alpha-SnO | optB86b-vdW | DOS near EF (about ±0.2 eV) 0.031 states/eV per atom
NiCoFe2 (P4/mmm) | EAM (force field) (remark: doubtful: it relaxed to a cell whose proportions differ from the given one's by over 8%; without LO-TO splitting) | maximum zone-center phonon frequency (no LO-TO splitting) 278 cm-1
γ-Ni2SiO4, Al incorporated on the Ni sublattice, 1 in every 8 substituted | PBE | total magnetic moment per cell 13 Bohr magnetons | max. atomic spin moment ms 1.563 Bohr magnetons
Ga2InP3 (I-4m2), Pb incorporated on the In sublattice, 1 in every 5 substituted | r2SCAN | lattice parameter a 3.962 Å | cell length c 17.07 Å | average of the 4 shortest interatomic distances from the doping site 2.679 Å | change in cell volume per atom 1.520 %
TiO2, (100)-oriented film, with a thickness of about 14 Å | rVV10 | computed Eg 2.18 eV
Al3YLa2O9 (P-3m1) | SevenNet-0 (machine-learned potential) | E_form -3.30 eV/atom
WNbS4 (Pmma), atomically thin sheet, 1 monolayer | rev-vdW-DF2 | DOS near EF (about ±0.2 eV) 0.486 states/eV per atom
SnPbO2 (P4mm) | rev-vdW-DF2 | lattice parameter a 3.921 Å | cell length c 4.939 Å | D_calc 7.828 g/cm3 | average nearest-neighbor distance 2.259 Å | mean interlayer distance 4.939 Å
CoFe (C2/m), (100) surface, 4.2 Å film | PBE | surface energy γ 2.63 J m-2
TiS2(1 1 0) slab (Pca2_1), film 12.7 angstroms in thickness | HSE03 | electron affinity 4.61 eV
ZnMgO2 (P-4m2), neutral interstitial H atom, 32 atoms per supercell, pure elements as reference | PBE+D3 (remark: doubtful: it includes the strain energy of another functional's geometry) | formation enthalpy 1.88 eV
H2Cd2O2BrCl(11-20) slab (P3m1), film 9.2 angstroms in thickness | r2SCAN | E_vac − E_VBM 7.10 eV
NiCoSi4(1 1 0) slab (I4_1/amd), film 7.5 angstroms in thickness | PBEsol | average nearest-neighbor distance 2.299 Å | film thickness t from the outermost nuclear positions 5.748 Å | min. internuclear distance 2.268 Å
Al2SeS (R3m), atomically thin sheet, N = 2 layers | HSE06@PBE (remark: doubtful) | electron affinity 3.77 eV
Mn2CdMg3O6 (Cm) | PET-OMat-S (machine-learned potential) | cell volume per atom 13.6 Å^3/atom
Nb5VN6 (P-6) | PBEsol | E_form -1.31 eV/atom